Calculated properties

| Crystal | Symmetry | System | Theory | Remark | Defect formation enthalpy ΔH_f [eV] |
|---|---|---|---|---|---|
| Pb4S3Se | Fmm2 | point defect S_Se^{0}, relative to the pure elements, supercell of 32 atoms | DFT (LDA) | doubtful: it includes the strain energy of another functional's geometry | -0.23 |
| NbW2S3Se3 | P3m1 | neutral S vacancy (site 3 of 3), 36-atom cell, from the pure elements | r2SCAN+rVV10 | - | 3.93 |
| Ta4Mo3 | R-3m | point defect Ta_Mo^{0} (next to 1 Mo and 7 Ta), molybdenum-rich, 28 atoms/cell | DFT-r2SCAN | - | 0.80 |
| Ba2Pd3In | R-3m | point defect V_Pd^{0}, relative to the pure elements, supercell of 24 atoms | DFT-HSE06 | doubtful: it includes the strain energy of another functional's geometry | 1.46 |
| BaSrAl4O8 | P-31m | neutral O vacancy (4-fold site), 42-atom cell, from the pure elements | DFT-PBEsol | - | 6.19 |
| Mg2FeRh4Ge | P4/mmm | point defect V_Ge^{0}, relative to the pure elements, supercell of 32 atoms | r2SCAN+rVV10 | - | 4.20 |
| Sc7InN8 | Pmmm | neutral N vacancy (site 2 of 5), 32-atom cell, from the pure elements | DFT-r2SCAN | - | 4.12 |
| Hf2TiCu4Si4 | C2/m | point defect V_Cu^{0}, relative to the pure elements, supercell of 33 atoms | DFT-PBEsol | - | 0.69 |
| Zn3GaO4 | I-42m | point defect Ga_Zn^{0} (site 1 of 2), relative to the pure elements, supercell of 32 atoms | DFT-PBEsol | - | 0.90 |
| PtIn5 | I4/mcm | point defect V_Pt^{0}, platinum-rich, 24 atoms/cell | DFT-HSE06 | doubtful: it includes the strain energy of another functional's geometry | 2.28 |
| Ti2TaSn | P42/mmc | point defect V_Sn^{0}, relative to the pure elements, supercell of 32 atoms | r2SCAN+SOC | doubtful: it includes the strain energy of another functional's geometry | 4.48 |
| FeNi14Si | P4/mmm | neutral Ni vacancy (site 1 of 5), 32-atom cell, from the pure elements | PET-OMat-S (machine-learned potential) | - | 1.43 |
| In2Al5P4As3 | R3m | point defect P_Al^{0} (site 1 of 5), relative to the pure elements, supercell of 42 atoms | PET-OMat-S (machine-learned potential) | - | 2.76 |
| In3Ga4As7 | P1 | point defect Ga_In^{0} (site 1 of 3), relative to the pure elements, supercell of 28 atoms | WC | doubtful: it includes the strain energy of another functional's geometry | -0.29 |
| Y3NiSn5 | P31m | neutral Sn vacancy (9-fold site), 27-atom cell, from the pure elements | DFT-PBEsol | - | 0.79 |
| Pt5NiAl9 | P3m1 | point defect V_Al^{0} (site 1 of 9), relative to the pure elements, supercell of 45 atoms | r2SCAN+rVV10 | - | 2.47 |